MoO2Br2(ads) → MoOBr2(ads) + O(ads) on Mo(110) at a NH precoverage of 10.7 nm⁻², surface cell area 1.12 nm² by harmonic transition-state theory on rev-vdW-DF2 (remark: this method missed its lab check on clean surfaces' barriers; the layer rearranges into a higher form than its reference, and a lower one may exist; no saddle, and the path may rise further; may be too fast, as any rise to the separated fragments isn't counted) → 200 °C forward rate constant, log10(k/s⁻¹) 6.7, 300 °C forward rate constant, log10(k/s⁻¹) 7.7, 400 °C forward rate constant, log10(k/s⁻¹) 8.4, log10 of the reactive sticking coefficient at 300 °C, neglecting site blocking by the layer 0.0
reaction CN* → C* + N* on Si-terminated tetragonal WSi2(112) by harmonic transition-state theory on RPBE//rev-vdW-DF2 (remark: a much lower path may exist) → 200 °C forward rate constant, log10(k/s⁻¹) -16.3, 300 °C forward rate constant, log10(k/s⁻¹) -11.5, 400 °C forward rate constant, log10(k/s⁻¹) -8.2
CCHCH2CC(a) → CCH2CHC(a) + C(a) on the iridium (111) surface by harmonic transition-state theory on rev-vdW-DF2 (remark: this method missed its lab check on barriers) → 200 °C forward rate constant, log10(k/s⁻¹) 0.2, 300 °C forward rate constant, log10(k/s⁻¹) 2.4, 400 °C forward rate constant, log10(k/s⁻¹) 3.9, common logarithm of the rate constant of the back reaction in s⁻¹ per site, at 300 °C and unit coverages -0.1
CH2CH* dissociation to CH2C* + H* at the (111) surface of copper by harmonic transition-state theory on rev-vdW-DF2 (remark: this method missed its lab check on barriers) → 200 °C forward rate constant, log10(k/s⁻¹) 4.3, 300 °C forward rate constant, log10(k/s⁻¹) 5.8, 400 °C forward rate constant, log10(k/s⁻¹) 6.9, common logarithm of the rate constant of the back reaction in s⁻¹ per site, at 300 °C and unit coverages 7.4
reaction Rh(MeCp)(chd)* + O* → Rh(cyclo[CH2CHCHCHCHCH])(MeCp)* + OH* on Rh(211), chd: 1,3-cyclohexadiene by harmonic transition-state theory on rev-vdW-DF2 (remark: this method missed its lab check on barriers) → base-10 logarithm of the per-site forward rate constant in s⁻¹ at 200 °C and unit coverages 1.4, base-10 logarithm of the per-site forward rate constant in s⁻¹ at 300 °C and unit coverages 3.5, base-10 logarithm of the per-site forward rate constant in s⁻¹ at 400 °C and unit coverages 4.9
the reaction RuCl2(CO)2* → RuCl2(CO)* + CO* on Ru(0001) by harmonic transition-state theory on r2SCAN+rVV10//rev-vdW-DF2 (remark: the same calculation in rev-vdW-DF2 missed its lab check on barriers) → 200 °C forward rate constant, log10(k/s⁻¹) 7.9, 300 °C forward rate constant, log10(k/s⁻¹) 8.9, 400 °C forward rate constant, log10(k/s⁻¹) 9.6, common logarithm of the rate constant of the back reaction in s⁻¹ per site, at 300 °C and unit coverages 11.0
surface reaction CH2OH_ads → HCHO_ads + H_ads on Al3Sc(111), Al/Sc termination by harmonic transition-state theory on optB88-vdW//rev-vdW-DF2 (remark: the same calculation in rev-vdW-DF2 missed its lab check on barriers) → 200 °C forward rate constant, log10(k/s⁻¹) 8.0, 300 °C forward rate constant, log10(k/s⁻¹) 8.8, 400 °C forward rate constant, log10(k/s⁻¹) 9.4, common logarithm of the rate constant of the back reaction in s⁻¹ per site, at 300 °C and unit coverages -2.3
surface reaction CH3N(CH2)CH3_ads → CH3N(CH)CH3_ads + H_ads on CoAl(110), Al/Co termination by harmonic transition-state theory on rev-vdW-DF2 (remark: this method missed its lab check on barriers) → 200 °C forward rate constant, log10(k/s⁻¹) 11.7, 300 °C forward rate constant, log10(k/s⁻¹) 12.0, 400 °C forward rate constant, log10(k/s⁻¹) 12.2, common logarithm of the rate constant of the back reaction in s⁻¹ per site, at 300 °C and unit coverages 7.8
the reaction CH3CH(CH2)NC(CH3)O* + O* → CH3CH(CH)NC(CH3)O* + OH* on Co(0001) by harmonic transition-state theory on optB88-vdW//rev-vdW-DF2 (remark: the same calculation in rev-vdW-DF2 missed its lab check on barriers) → base-10 logarithm of the per-site forward rate constant in s⁻¹ at 200 °C and unit coverages 2.4, base-10 logarithm of the per-site forward rate constant in s⁻¹ at 300 °C and unit coverages 4.3, base-10 logarithm of the per-site forward rate constant in s⁻¹ at 400 °C and unit coverages 5.7, common logarithm of the rate constant of the back reaction in s⁻¹ per site, at 300 °C and unit coverages 5.2
reaction cyclo[CCCHCHCHCH]* → CHCHCHCHCC* on Mo/N-terminated β-Mo2N(001) by harmonic transition-state theory on RPBE//rev-vdW-DF2 → 200 °C forward rate constant, log10(k/s⁻¹) -0.9, 300 °C forward rate constant, log10(k/s⁻¹) 1.6, 400 °C forward rate constant, log10(k/s⁻¹) 3.3, 300 °C reverse rate constant, log10(k/s⁻¹) 6.1
the reaction SiH2SiH2* → 2 SiH2* on Si-terminated NbSi2(10-12) by harmonic transition-state theory on RPBE//rev-vdW-DF2 (remark: an adsorbate has partly split) → 200 °C forward rate constant, log10(k/s⁻¹) 8.2, 300 °C forward rate constant, log10(k/s⁻¹) 8.9, 400 °C forward rate constant, log10(k/s⁻¹) 9.4
reaction Ru(CH3C(CH2)C(CH2)CH2)(CO)3* → Ru(CO)3* + CH3C(CH2)C(CH2)CH2* on Ru/Si-terminated CsCl-type RuSi(110) by harmonic transition-state theory on r2SCAN+rVV10//rev-vdW-DF2 (remark: the same calculation in rev-vdW-DF2 missed its lab check on barriers) → 200 °C forward rate constant, log10(k/s⁻¹) 3.6, 300 °C forward rate constant, log10(k/s⁻¹) 5.4, 400 °C forward rate constant, log10(k/s⁻¹) 6.7, common logarithm of the rate constant of the back reaction in s⁻¹ per site, at 300 °C and unit coverages 4.4
decomposition SiHI2* → SiHI* + I* over MnP-structured RhSi (011), Si termination, axes b < a < c by harmonic transition-state theory on rev-vdW-DF2 (remark: this method missed its lab check on barriers) → 200 °C forward rate constant, log10(k/s⁻¹) 12.4, 300 °C forward rate constant, log10(k/s⁻¹) 12.5, 400 °C forward rate constant, log10(k/s⁻¹) 12.5, common logarithm of the rate constant of the back reaction in s⁻¹ per site, at 300 °C and unit coverages 9.6
reaction Rh(C2H4)2(Cp)* + H* → Rh(C2H4)2* + CpH* on Al/Rh-terminated RhAl(110) by harmonic transition-state theory on rev-vdW-DF2 (remark: this method missed its lab check on barriers; the path may rise further; only an estimate, as no saddle converged) → base-10 logarithm of the per-site forward rate constant in s⁻¹ at 200 °C and unit coverages 0.2, base-10 logarithm of the per-site forward rate constant in s⁻¹ at 300 °C and unit coverages 2.4, base-10 logarithm of the per-site forward rate constant in s⁻¹ at 400 °C and unit coverages 3.9, common logarithm of the rate constant of the back reaction in s⁻¹ per site, at 300 °C and unit coverages -9.9
surface reaction CH3CC_ads → CH2CC_ads + H_ads on IrAl(110), Al/Ir termination by harmonic transition-state theory on rev-vdW-DF2 (remark: this method missed its lab check on barriers) → 200 °C forward rate constant, log10(k/s⁻¹) 3.9, 300 °C forward rate constant, log10(k/s⁻¹) 5.5, 400 °C forward rate constant, log10(k/s⁻¹) 6.6, common logarithm of the rate constant of the back reaction in s⁻¹ per site, at 300 °C and unit coverages 5.2
reaction Ti(Cp)* → Ti* + (Cp)* on Al-terminated Al3Ti(110) by harmonic transition-state theory on RPBE//rev-vdW-DF2 → 200 °C forward rate constant, log10(k/s⁻¹) -13.6, 300 °C forward rate constant, log10(k/s⁻¹) -9.0, 400 °C forward rate constant, log10(k/s⁻¹) -5.7, common logarithm of the rate constant of the back reaction in s⁻¹ per site, at 300 °C and unit coverages 9.0
cleavage of hydrogen from surface-bound CH2OH, with CHOH and H both staying adsorbed, on Al3Ta(110) terminated by aluminum by harmonic transition-state theory on r2SCAN+rVV10//rev-vdW-DF2 (remark: the same calculation in rev-vdW-DF2 missed its lab check on barriers) → 200 °C forward rate constant, log10(k/s⁻¹) -2.7, 300 °C forward rate constant, log10(k/s⁻¹) 0.0, 400 °C forward rate constant, log10(k/s⁻¹) 1.9, common logarithm of the rate constant of the back reaction in s⁻¹ per site, at 300 °C and unit coverages 9.0
the reaction COOH* → CO2* + H* on Al-terminated θ-CuAl2(001) by harmonic transition-state theory on rev-vdW-DF2 (remark: this method missed its lab check on barriers) → 200 °C forward rate constant, log10(k/s⁻¹) 5.6, 300 °C forward rate constant, log10(k/s⁻¹) 6.9, 400 °C forward rate constant, log10(k/s⁻¹) 7.7, common logarithm of the rate constant of the back reaction in s⁻¹ per site, at 300 °C and unit coverages 0.1
the reaction AlCpCl* → Al(Cp)* + Cl* on Al-terminated γ-TiAl(110) by harmonic transition-state theory on rev-vdW-DF2 (remark: this method missed its lab check on barriers) → 200 °C forward rate constant, log10(k/s⁻¹) 10.0, 300 °C forward rate constant, log10(k/s⁻¹) 10.5, 400 °C forward rate constant, log10(k/s⁻¹) 10.8, common logarithm of the rate constant of the back reaction in s⁻¹ per site, at 300 °C and unit coverages 12.3
the reaction CH3C(CH3)O* → CH3CCH3* + O* on Si-terminated C54-TiSi2(111) by harmonic transition-state theory on RPBE//rev-vdW-DF2 → 200 °C forward rate constant, log10(k/s⁻¹) 7.4, 300 °C forward rate constant, log10(k/s⁻¹) 8.5, 400 °C forward rate constant, log10(k/s⁻¹) 9.2, common logarithm of the rate constant of the back reaction in s⁻¹ per site, at 300 °C and unit coverages 3.2, log10 of the reaction probability per gas-surface collision at 300 °C -9.9
Ti(NH)F3 + H → Ti(NH)F2 + HF reaction with all species adsorbed on N/Ti-terminated TiN(100) by harmonic transition-state theory on rev-vdW-DF2 (remark: this method missed its lab check on barriers; freeing the products takes more than this barrier; only an estimate, as no saddle converged; a reactant or product has no intact minimum) → base-10 logarithm of the per-site forward rate constant in s⁻¹ at 200 °C and unit coverages -4.4, base-10 logarithm of the per-site forward rate constant in s⁻¹ at 300 °C and unit coverages -1.2, base-10 logarithm of the per-site forward rate constant in s⁻¹ at 400 °C and unit coverages 1.0
transfer of the CH3NC(CH3)NCH2 ligand from adsorbed Ni(CH3NC(CH3)NCH2) to the Ni(111) surface, giving Ni* and CH3NC(CH3)NCH2* by harmonic transition-state theory on optB88-vdW//rev-vdW-DF2 (remark: the same calculation in rev-vdW-DF2 missed its lab check on barriers) → 200 °C forward rate constant, log10(k/s⁻¹) 8.5, 300 °C forward rate constant, log10(k/s⁻¹) 9.2, 400 °C forward rate constant, log10(k/s⁻¹) 9.7, common logarithm of the rate constant of the back reaction in s⁻¹ per site, at 300 °C and unit coverages 10.6
surface reaction CH3CH2CH2CH3_ads → CH3CH2CH2CH2_ads + H_ads on CoSi(100), Co/Si termination by harmonic transition-state theory on RPBE//rev-vdW-DF2 (remark: the barrier may be too low, as DFT didn't follow the whole path; the reactant is unbound in this method, so this means little) → 200 °C forward rate constant, log10(k/s⁻¹) 3.6, 300 °C forward rate constant, log10(k/s⁻¹) 5.1, 400 °C forward rate constant, log10(k/s⁻¹) 6.1
reaction Ta((CH3)3CN)(N(CH3)2)(NH)* → Ta((CH3)3CN)(N(CH3)2)N* + H* on N-terminated ε-TaN(10-11) by harmonic transition-state theory on rev-vdW-DF2 (remark: this method missed its lab check on barriers) → 200 °C forward rate constant, log10(k/s⁻¹) 2.8, 300 °C forward rate constant, log10(k/s⁻¹) 4.4, 400 °C forward rate constant, log10(k/s⁻¹) 5.6, common logarithm of the rate constant of the back reaction in s⁻¹ per site, at 300 °C and unit coverages -0.8
cleavage of oxygen from surface-bound MoO2Cl, with MoOCl and O both staying adsorbed, on Mo3Si(110) terminated by silicon by harmonic transition-state theory on rev-vdW-DF2 (remark: this method missed its lab check on barriers; the barrier may be far too high, as the path may not begin at the reactant's lowest pose) → 200 °C forward rate constant, log10(k/s⁻¹) 4.6, 300 °C forward rate constant, log10(k/s⁻¹) 6.1, 400 °C forward rate constant, log10(k/s⁻¹) 7.1, common logarithm of the rate constant of the back reaction in s⁻¹ per site, at 300 °C and unit coverages 6.7
elementary step SiIOH* + * → SiOH* + I* on tetragonal MoSi2(112) with Si termination by harmonic transition-state theory on rev-vdW-DF2 (remark: this method missed its lab check on barriers) → 200 °C forward rate constant, log10(k/s⁻¹) 11.6, 300 °C forward rate constant, log10(k/s⁻¹) 11.7, 400 °C forward rate constant, log10(k/s⁻¹) 11.8
surface reaction AlI2_ads → AlI_ads + I_ads on NiAl(110), Al/Ni termination by harmonic transition-state theory on optB88-vdW//rev-vdW-DF2 (remark: the same calculation in rev-vdW-DF2 missed its lab check on barriers) → 200 °C forward rate constant, log10(k/s⁻¹) 10.9, 300 °C forward rate constant, log10(k/s⁻¹) 11.1, 400 °C forward rate constant, log10(k/s⁻¹) 11.3, common logarithm of the rate constant of the back reaction in s⁻¹ per site, at 300 °C and unit coverages 11.0
the reaction SiHCl* → SiH* + Cl* on Si-terminated TiSi(210) (axes b < c < a) by harmonic transition-state theory on RPBE//rev-vdW-DF2 → 200 °C forward rate constant, log10(k/s⁻¹) 10.8, 300 °C forward rate constant, log10(k/s⁻¹) 11.2, 400 °C forward rate constant, log10(k/s⁻¹) 11.4, common logarithm of the rate constant of the back reaction in s⁻¹ per site, at 300 °C and unit coverages 10.9
CHNH2* dissociation into NH2* + CH* on the silicon-terminated (210) surface of HfSi (b < c < a setting) by harmonic transition-state theory on RPBE//rev-vdW-DF2 → 200 °C forward rate constant, log10(k/s⁻¹) 5.3, 300 °C forward rate constant, log10(k/s⁻¹) 6.8, 400 °C forward rate constant, log10(k/s⁻¹) 7.8, common logarithm of the rate constant of the back reaction in s⁻¹ per site, at 300 °C and unit coverages 3.6